According to r²SCAN, HoTaB₄ (space group P6/mmm, no. 191) has a phonon-limited resistivity at 300 K along the best direction of 6.74 μΩ cm, a ratio of the highest to the lowest resistivity by direction of 1.93, a phonon-limited resistivity at 77 K by Ziman's formula in r2SCAN of 0.70 μΩ cm, a rise of the phonon-limited resistivity with temperature at 300 K in r2SCAN of 0.496 % per K, a Drude lifetime of the electrons at 300 K in r2SCAN of 27.6 fs and a plasma energy in r2SCAN of 4.70 eV.
At the GGA-PBEsol level, MnCu₃ (space group I4/mmm, no. 139) shows a phonon-limited resistivity at 300 K along the best direction of 11.01 μΩ cm, a size of the mean spin polarisation of a current that phonons alone scatter of 0.00 % and a largest spin polarisation along any direction of a current that phonons alone scatter of 0.00 %.
At the r²SCAN level, CoGe (space group P6̄2m, no. 189) (spin-orbit: if heavy) shows a phonon-limited resistivity at 300 K along the best direction of 2.33 μΩ cm, a ratio of the highest to the lowest resistivity by direction of 23.07, a phonon-limited resistivity at 77 K by Ziman's formula in r2SCAN, with any correction for spin-orbit coupling of 0.90 μΩ cm, a rise of the phonon-limited resistivity with temperature at 300 K in r2SCAN, with any correction for spin-orbit coupling of 0.371 % per K, a Drude lifetime of the electrons at 300 K in r2SCAN, with any correction for spin-orbit coupling of 30.2 fs and a plasma energy in r2SCAN, with any correction for spin-orbit coupling of 5.01 eV.